Formula, Space group, System, Method, Result
InGaSTe, P-6m2, -, HSE06+D3(BJ), theoretical ε(lowest unoccupied) − ε(highest occupied) 0.050 eV
Hf4NO, P-1, "neutral Hf vacancy (next to 1 N and 2 O), 36-atom cell", HSE06, DOS near E_F (about ±0.4 eV) 0.362 states/eV per atom